- monoclinic InAl4P2As3 (space group Cm): SCAN+rVV10 calculated E_gap 1.74 eV
- tetragonal PtNi3Al4 (space group I4/mmm), (100) slab, 10.3 Å thick: DFT (r2SCAN) electron work function 4.86 eV
- CrCoAl5 (space group P4/mmm), neutral Al vacancy (12-fold site), 28-atom cell: DFT-PBEsol near-Fermi-level density of states (DOS, window half-width ≈ 0.4 eV) 0.555 states/eV per atom, spin polarisation in the vicinity of the Fermi level 16.48 %, total spin moment per cell 9.129 μB, largest atomic spin magnetic moment 2.276 μB
- Cd3ZnS3Se (space group Amm2), neutral S vacancy (next to 3 Cd and 1 Zn), 32-atom cell, from the pure elements: DFT (r2SCAN) E_f 2.46 eV
- tetragonal Cs2TeCl4Br2 (space group I4/mmm): DFT (r2SCAN) heat of formation -1.48 eV/atom
- HfWN2 (space group P-6): DFT (r2SCAN) heat of formation -1.20 eV/atom
- orthorhombic Ni3Cu3Sn2 (space group Pmmm), Sn_{Ni}^0 center (next to 4 Cu, 4 Ni and 4 Sn), 32 atoms per supercell: DFT-PBEsol near-Fermi-level density of states (DOS, window half-width ≈ 0.4 eV) 0.463 states/eV per atom
- tetragonal SrMg2PtGa (space group I4mm): r2SCAN+SOC (remark: doubtful: it includes the strain energy of another functional's geometry) heat of formation -0.60 eV/atom
- rhombohedral NaBiZr2O6 (space group R3), Sb_{Bi} center, substitution level 1/4: LMBJ calculated maximum gap around the Fermi energy 4.341 eV, calculated electronic gap between occupied and empty levels 4.341 eV
- monoclinic CdZn7SeTe7 (space group Pm): DFT (r2SCAN) lattice parameter along the a axis 7.483 Å, cell parameter along the b axis 4.318 Å, lattice constant c 14.38 Å
- orthorhombic Cs2LiSb (space group Cmcm), (010) slab, 8.7 Å thick: SG4 electron affinity χ 0.98 eV
- tetragonal Sr2Au4ZnGe3 (space group P-4m2), V_{Ge}^0 center (4-fold site), supercell size: 30 atoms, reference: pure elements: PET-OMat-S (machine-learned potential) E_f 1.04 eV